| Formula | Space group | System | Functional | Mean electron mass [electron masses] |
|---|---|---|---|---|
| β-Zn<sub>2</sub>V<sub>2</sub>O<sub>7</sub> | C2/m, No. 12 | +2% biaxial strain in the (010) plane | AM05+U | 1.34 |
| O6 Pb2 Sn1 Ti1 | Pmm2, No. 25 | - | DFT-PBE | 0.82 |